| Crystal | Symmetry | Functional | Remark | Result |
|---|---|---|---|---|
| Pn-3m Cu2O(110) on Pnma K2SO4(010) | - | r2SCAN+rVV10 with HSE06 band edges | - | valence offset (film less substrate) 3.60 eV; conduction offset (film less substrate) -2.03 eV |
| F-43m BeTe(110) on a F-43m InP(110) substrate | - | r2SCAN+rVV10 with HSE06 band edges | - | valence offset (film less substrate) 0.0344 eV; conduction offset (film less substrate) 1.04 eV |
| P63/mmc Hf(0001) deposited on P-3m1 La2O2S(0001), coincidence cell 2 | - | r2SCAN+rVV10 | this method failed a lab check: work of separation | work of separation 1.99 J/m² |
| Fm-3m CaF2(111) on I4/m Ga2Te5(100) | - | r2SCAN+rVV10 | - | work of separation 0.205 J/m²; shortest distance across 3.16 Å; interface dipole 0.0265 eV |
| Ti3SnO8 | P2 | r2SCAN | - | theoretical band gap 2.85 eV |
| Fm-3m Pt(111) deposited on P42/nmc HfO2(101) | - | r2SCAN+rVV10 | - | shortest distance across 2.12 Å; interface dipole 0.422 eV |
| Fe(110) on SrMoO4(112) (scheelite structure) | - | r2SCAN+rVV10 | this method failed a lab check: a work of adhesion's change between two substrates | work of separation 1.11 J/m²; work of adhesion (at most twice the metal's surface energy) 1.11 J/m²; contact angle 128 degrees |
| P63/mmc Zr3Al3C5(0001) deposited on I-4 Ni3P(100), coincidence cell 2 | - | r2SCAN+rVV10 | - | work of separation 3.27 J/m²; shortest distance across 2.05 Å; contact potential -1.90 eV |